| Compound | Case | Functional | Remark | Reaction energy to the adsorbed products, relative to the separated reactants [eV] | Reaction energy from the separated reactants to the separated products [eV] |
|---|---|---|---|---|---|
| amorphous Al2O3 with 7.2 OH per nm² | reaction O-H* + MoO2Cl2 → O-MoO2Cl* + HCl at a full inhibitor layer of butylphosphonic acid (bound by BuPO3H2 + OH* → PC4H10O3* + H2O; 5.4 per nm²), less one molecule per cell,, 1.11 nm² cell | ωB97M-V//r2SCAN+rVV10 | not checked against measurements; one patch of a glass that a learned potential made; the reference layer relaxed to a lower form; the slab has a lower form | -0.53 | -0.97 |